Computed values

According to r2SCAN meta-GGA, triclinic Ba$_8$Sr$_7$Bi$_8$PdIn$_8$O$_{48}$ (11$\bar{1}$) (P1, triclinic) has a surface formation energy of 1.1 J/m². At the r2SCAN meta-GGA level, cubic Eu$_3$CdO (211) (Pm$\bar{3}$m, cubic) shows a surface formation energy of 0.7 J/m². At the r2SCAN meta-GGA level, the (111) surface of A15 Nb3Ge (Pm-3n) shows a surface formation energy of 2.0 J/m². According to r2SCAN meta-GGA, orthorhombic RbPt$_5$Ge$_2$ (103) (Immm, orthorhombic) has a surface formation energy of 0.8 J/m². At the r2SCAN meta-GGA level, the (321) surface of Al12Pb (I4/mmm) (remark: perhaps lowered by a distortion) shows a surface formation energy of 0.8 J/m². According to r²SCAN+rVV10, orthorhombic K$_2$HfSe$_3$ (100) (Cmc2$_1$, orthorhombic) has a surface formation energy of 0.3 J/m². According to r2SCAN meta-GGA, orthorhombic Sc$_6$MnRu$_5$ (011) (Immm, orthorhombic) has a surface formation energy of 1.7 J/m². At the r2SCAN meta-GGA level, monoclinic Cu$_2$CdGeTe$_3$S (001) (Cm, monoclinic) (remark: may be polar) shows a surface formation energy of 0.7 J/m². At the r2SCAN meta-GGA level, the (111) surface of Ca16CuSi7O32 (P1) (remark: may be polar) shows a surface formation energy of 1.0 J/m². At the r2SCAN meta-GGA level, tetragonal Mg$_{16}$Sn$_7$Ge$_8$SiP$_{32}$ (211) (I$\bar{4}$, tetragonal) (remark: may be polar) shows a surface formation energy of 0.9 J/m². At the r2SCAN meta-GGA level, rhombohedral ZnMn$_4$S$_8$ (01$\bar{1}$5) (R$\bar{3}$m, rhombohedral) shows a surface formation energy of 0.4 J/m². According to r²SCAN+U, tetragonal MgFeGaO$_4$ (100) (P4$_1$22, tetragonal) has a surface formation energy of 1.8 J/m². According to r²SCAN+rVV10, trigonal SnTe$_5$ (11$\bar{2}$2) (P$\bar{3}$m1, trigonal) has a surface formation energy of 0.4 J/m². At the r²SCAN+D4 level, orthorhombic Ho$_3$AlC$_3$ (201) (Pmma, orthorhombic) shows a surface formation energy of 1.7 J/m². According to r2SCAN meta-GGA, orthorhombic Nd$_2$CuGe$_3$ (111) (Fmmm, orthorhombic) has a surface formation energy of 0.9 J/m². According to r2SCAN meta-GGA, orthorhombic SrPt$_5$Si$_2$ (103) (Immm, orthorhombic) has a surface formation energy of 1.2 J/m². According to r²SCAN+rVV10, rhombohedral CdAlAsSe (11$\bar{2}$6) (R3m, rhombohedral) has a surface formation energy of 0.3 J/m². At the r2SCAN meta-GGA level, cubic HoTl (111) (Pm$\bar{3}$m, cubic) shows a surface formation energy of 0.9 J/m². At the r2SCAN meta-GGA level, orthorhombic La$_3$Cu$_4$Ge$_4$ (105) (Immm, orthorhombic) shows a surface formation energy of 1.2 J/m². According to r²SCAN+rVV10, orthorhombic YSc$_2$O$_4$ (001) (Cmcm, orthorhombic) has a surface formation energy of 1.6 J/m². At the r²SCAN+rVV10 level, orthorhombic Ca$_2$GdO$_3$ (010) (Immm, orthorhombic) shows a surface formation energy of 0.8 J/m². According to r2SCAN meta-GGA, the (332) surface of Y4Si3 (I-43d) has a surface formation energy of 1.4 J/m². At the r²SCAN+rVV10 level, cubic AsTe (100) (Fm$\bar{3}$m, cubic) shows a surface formation energy of 0.4 J/m². According to r2SCAN meta-GGA, the (13-1) surface of LiCu3Ru2O6 (C2/m) has a surface formation energy of 1.0 J/m².